DFT results

Task: estimate the transition-state theory on optB88-vdW//r2SCAN+rVV10 result for the reaction MoOF4 → MoOF3* + F* on bare Cu(111) (0.88 nm² cell, gas at 10 Pa) (remark: r2SCAN+rVV10 missed its lab check on sticking probabilities; the product can fall back, so it assumes a further step that takes 1 s; the saddle may be that of another motion).
Answer: log10 of the net rate per site in s⁻¹, ignoring competing reactions (150 °C) -11.8, log10 of the net rate per site in s⁻¹, ignoring competing reactions (250 °C) -11.9, log10 of the net rate per site in s⁻¹, ignoring competing reactions (350 °C) -11.9 and log10 of the net rate per site in s⁻¹, ignoring competing reactions (450 °C) -11.9

Q: What does transition-state theory on r2SCAN+rVV10 give for the reaction MoO2Cl2 → MoO2Cl* + Cl* at a full inhibitor layer of aniline (bound by aniline → C6H6N* + ½ H2; 2.0 per nm²) on clean (110) facet of W (10 Pa gas pressure, 1.48 nm² cell) (remark: not checked against measurements; an unconfirmed saddle; the product can fall back, so it assumes a further step that takes 1 s; with estimated vibrations)?
A: The log10 of the net rate per site in s⁻¹, ignoring competing reactions (250 °C) is 4.1, the log10 of the net rate per site in s⁻¹, ignoring competing reactions (400 °C) is 3.5 and the log10 of the net rate per site in s⁻¹, ignoring competing reactions (550 °C) is 3.0.

Q: What does transition-state theory on r2SCAN+rVV10 give for the reaction O-H* + MoCl5 → O-MoCl4* + HCl at a full inhibitor layer of iodoethane (bound by EtI + H* → C2H5* + HI; 4.5 per nm²), less one molecule per cell, on amorphous Al2O3 with 7.2 OH per nm² (1.11 nm² cell, gas at 10 Pa) (remark: not checked against measurements; one patch of a glass that a learned potential made; the slab has a lower form; with estimated vibrations)?
A: The log10 of the net rate per site in s⁻¹, ignoring competing reactions (250 °C) is -0.2, the log10 of the net rate per site in s⁻¹, ignoring competing reactions (400 °C) is -0.5 and the log10 of the net rate per site in s⁻¹, ignoring competing reactions (550 °C) is -0.5.

Task: estimate the transition-state theory on rev-vdW-DF2//r2SCAN+rVV10 result for the reaction RuCp2 → C10H9Ru* + H* (by C-H scission, on the surface's metal atoms; RuCp2 = bis(cyclopentadienyl)ruthenium) at a full inhibitor layer of acetic acid (bound by AcOH → C2H3O2* + ½ H2; 5.6 per nm²) on clean TiN(100) (10 Pa gas pressure, 1.78 nm² cell) (remark: not checked against measurements; from a constrained structure, not a true saddle; the final products' energy is unknown; with estimated vibrations).
Answer: log10 of the net rate per site in s⁻¹, ignoring competing reactions (150 °C) -55.1, log10 of the net rate per site in s⁻¹, ignoring competing reactions (250 °C) -44.5 and log10 of the net rate per site in s⁻¹, ignoring competing reactions (350 °C) -37.3